First-principles data

We ran DFT-HSE06 on Al-site Fe in cubic GaAl3P4 [#215] (ordered alloy, chemical potentials referenced to the elemental phases) (remark: a hybrid suits this metal reservoir poorly; not checked against measurements) and found that its defect formation energy at mid-gap is 1.63 eV, its defect charge state q (EF at midgap) is -1 e, its E_f(q = 0, EF = E_VBM) is 1.77 eV and its E_f(q = -1, EF = E_VBM) is 2.79 eV.